Compound	Symmetry	Theory	Compression modulus [GPa]	experiment
Al$_{3}$Zr$_{5}$	P$\bar{3}$m1	r2SCAN	107	-
Pt$_{3}$Zr$_{3}$Sb$_{4}$	I$\bar{4}$3d	r2SCAN	136	-
Ag2TaNbO6	R3	r2SCAN	162	-
W7MoSe16	P-6m2	r2SCAN+rVV10	52	-
BaB$_{4}$O$_{7}$ (barium tetraborate)	Pmn2$_{1}$	r2SCAN	169	-
MoPt2-type CrNi2	Immm	r2SCAN	182	-
NbInI$_{3}$	P$\bar{1}$	r2SCAN+rVV10	19	-
CaV2O4	P21/c	r2SCAN+U	183	-
Cs$_{2}$SiO$_{2}$F$_{2}$	Pnma	r2SCAN	25	-
ordered Ba$_{0.5}$Ca$_{0.5}$NiH$_{3}$	Fm$\bar{3}$m	PBEsol	89	-
Sn$_{2}$Mg$_{3}$Ca$_{6}$BaSi$_{6}$O$_{24}$	P$\bar{3}$	r2SCAN+rVV10	112	-
Mg2AlTi9N12	P-3m1	r2SCAN	275	-
ScYTe$_{6}$	Amm2	PBEsol	41	-
Mg4BeB7	P-6m2	r2SCAN	135	-
CuB2O4	I-42d	r2SCAN	190	-
Ga$_{3}$Fe$_{2}$N$_{5}$	I$\bar{4}$m2	PBEsol	222	-
NbTi$_{3}$B$_{3}$O$_{13}$	R3	r2SCAN	156	-
IrRhSb$_{2}$Se$_{2}$	P2$_{1}$	r2SCAN	132	-
Rh$_{5}$TlS$_{8}$	C2/m	r2SCAN	78	-
Ca2AgNi2V2O8(AsO4)	Ibca	r2SCAN+U	118	-
Sn$_{2}$HgGe$_{4}$SiAs$_{2}$	I$\bar{4}$m2	r2SCAN	61	-
CmTiMoO$_{6}$	Pna2$_{1}$	r2SCAN+U	174	-
Cu$_{2}$SCl	I$\bar{4}$2d	r2SCAN	64	-
lithium copper tantalum selenide Li₂CuTaSe₄	P4̄2m, no. 111	r2SCAN	15	-
ScPo (scandium polonide)	Fm$\bar{3}$m	r2SCAN	55	-
ordered NiHg$_{0.5}$Cd$_{0.5}$	Fdd2	r2SCAN	106	-
BeZr$_{2}$BN	R$\bar{3}$m	r2SCAN	211	-
Li2PdH3	C2/m	r2SCAN	53	-
La3S4	I-43d	r2SCAN	79	bulk modulus 74 GPa
CuTlSe$_{4}$	P2$_{1}$2$_{1}$2$_{1}$	r2SCAN+rVV10	27	-
ordered Hg$_{0.25}$Zn$_{0.75}$Te	I$\bar{4}$2m	r2SCAN+rVV10	50	-
Pb2TiSnO6	P4mm	r2SCAN	125	-